{"formula": "[ScF(H₂O)₅]²⁺ complex in water", "case": "singlet with an octahedral ligand arrangement", "xc": "ωB97M-V/SMD//B3LYP-D4 with no outer waters", "Wiberg bond index (WBI) between Sc and F": 0.73, "min. Sc–O(aqua) Wiberg bond order (WBO)": 0.32, "largest Wiberg index between scandium and any aqua ligand": 0.39}